DFT results

## Ga2RbCsO4 in I-4
MACE-MPA-0 (machine-learned potential) results
bulk modulus K: 61 GPa